Calculated properties

We ran HISS on AgZn4 (space group I4/mmm) (remark: doubtful) and found that its DOS within ~0.4 eV of EF is 0.205 states/eV per atom.